Simulation summary

monoclinic HfO$_2$, O monovacancy next to a Ti dopant on a Hf site (VO–TiHf), charge -2, spin 1, on the O site with 4 Hf at a mean 2.20 Å, about C1 symmetry, nucleus: O with 2 Hf at 1.98 to 2.06 Å and 1 Ti at 2.13 Å, 2.13 Å from the atom with the most spin / HSE06 / ¹⁷O isotropic hyperfine coupling constant 2.20 MHz / ¹⁷O anisotropic HFCC A$_{aniso}$ (A∥ = A$_{iso}$ + 2A_aniso) -0.55 MHz / nuclear quadrupole coupling constant of ¹⁷O -0.27 MHz / asymmetry parameter η 0.85 / N↑ − N↓ in the atom's Voronoi cell 0.025 electrons / PAW-sphere s spin population of the atom -0.001 electrons
α-quartz SiO$_2$ (P3$_2$21), P dopant on a Si site next to a B dopant on a Si site (PSi–BSi), charge -1, spin 1/2, about C1 symmetry, nucleus: O with 1 Si at 1.60 Å and 1 P at 1.75 Å, 1.75 Å from the atom with the most spin / HSE06 (remark: this charge is never the stable one) / ¹⁷O isotropic hyperfine coupling constant -187 MHz / ¹⁷O anisotropic HFCC A$_{aniso}$ (A∥ = A$_{iso}$ + 2A_aniso) -27.9 MHz / nuclear quadrupole coupling constant of ¹⁷O -6.25 MHz / asymmetry parameter η 0.44 / N↑ − N↓ in the atom's Voronoi cell 0.180 electrons / PAW-sphere s spin population of the atom 0.021 electrons
α-Al2O3 (R-3c), Mg on Al's site next to interstitial H, charge +1, spin 1/2, about C1 symmetry, nucleus: O with 4 Al at 1.87 to 2.03 Å, 2.46 Å from the atom with the most spin / HSE06 (remark: this charge is never the stable one) / ¹⁷O isotropic hyperfine coupling constant -19.6 MHz / ¹⁷O anisotropic HFCC A$_{aniso}$ (A∥ = A$_{iso}$ + 2A_aniso) -22.4 MHz / nuclear quadrupole coupling constant of ¹⁷O -0.95 MHz / asymmetry parameter η 0.79 / N↑ − N↓ in the atom's Voronoi cell 0.127 electrons / PAW-sphere s spin population of the atom 0.003 electrons
monoclinic ZrO$_2$ (P2$_1$/c), H at an interstitial site next to a C dopant on an O site (H$_\text{i}$–C$_\text{O}$), charge 0, spin 1/2, on the O site with 3 Zr at a mean 2.09 Å, about C1 symmetry, nucleus: O with 3 Zr at 2.06 to 2.16 Å, 2.9 Å from the atom with the most spin / DD-PBE0 on HSE06 geometries (remark: this charge is never the stable one) / ¹⁷O isotropic hyperfine coupling constant -9.43 MHz / ¹⁷O anisotropic HFCC A$_{aniso}$ (A∥ = A$_{iso}$ + 2A_aniso) -4.59 MHz / nuclear quadrupole coupling constant of ¹⁷O -0.63 MHz / N↑ − N↓ in the atom's Voronoi cell 0.032 electrons
monoclinic HfZrO$_4$ (Pc), Fe dopant on a Hf site (FeHf), polar orthorhombic phase, Hf and Zr in alternate (001) planes, charge 0, spin 3, about C1 symmetry, nucleus: O with 1 Fe at 2.08 Å, 2 Zr at 2.11 to 2.24 Å and 1 Hf at 2.23 Å, 2.08 Å from the atom with the most spin / r²SCAN on HSE06 geometries (remark: a lower, rearranged state exists; in a test radical the isotropic part was over 25% off the all-electron value) / ¹⁷O isotropic hyperfine coupling constant -9.53 MHz / ¹⁷O anisotropic HFCC A$_{aniso}$ (A∥ = A$_{iso}$ + 2A_aniso) -2.62 MHz
MgO (Fm-3m), C on O's site, charge 0, spin 1, about D3d symmetry, nucleus: O with 6 Mg at 2.10 Å, 5.95 Å from the atom with the most spin, mean of 6 alike / PBEsol on HSE06 geometries / ¹⁷O isotropic hyperfine coupling constant -0.32 MHz / ¹⁷O anisotropic HFCC A$_{aniso}$ (A∥ = A$_{iso}$ + 2A_aniso) -0.23 MHz / nuclear quadrupole coupling constant of ¹⁷O -0.03 MHz / N↑ − N↓ in the atom's Voronoi cell 0.002 electrons
InGaZnO4 (P2/m), Si on Ga's site next to a vacancy of Ga, Ga and Zn ordered in rows, charge -1, spin 1/2, about C1 symmetry, nucleus: O with 1 Ga at 1.89 Å and 1 Zn at 2.00 Å, with the most spin / r²SCAN on HSE06 geometries (remark: this charge is never the stable one; in a test radical the isotropic part was over 25% off the all-electron value) / ¹⁷O isotropic hyperfine coupling constant -82.2 MHz / ¹⁷O anisotropic HFCC A$_{aniso}$ (A∥ = A$_{iso}$ + 2A_aniso) -101 MHz